Simulation summary

HISS predicts that Mg on Ga's site with added H near the interface of Al2O3 on Al0.25Ga0.75N(0001) (Ga-face Al₀.₂₅Ga₀.₇₅N(0001)/Al₂O₃, interface no. 1, 3.5 Å on the Al₀.₂₅Ga₀.₇₅N side) (remark: one site in one model; shallow levels aren't counted; its depth differs with its charge) has a sole stable charge state within the Al₀.₂₅Ga₀.₇₅N band gap of 0.00 e.
DFT-HSE06 predicts that the Ga_Si defect near the interface of Si₃N₄ with the polar faces of Al₀.₂₅Ga₀.₇₅N (3.7 Å into the amorphous Si3N4 from interface 2, the N face, (000-1), of Al0.25Ga0.75N against Si3N4, at a site bonded to 4 N) (remark: one site in one model; shallow levels aren't counted) has a sole stable charge state within the Al₀.₂₅Ga₀.₇₅N band gap of -1 e.